First-principles data

Task: estimate the HSE12 result for Y₂PdTe (R3m).
Answer: density of states within about 0.2 eV of the Fermi level 0.261 states/eV per atom and mean Fermi velocity 4.917 10⁵ m/s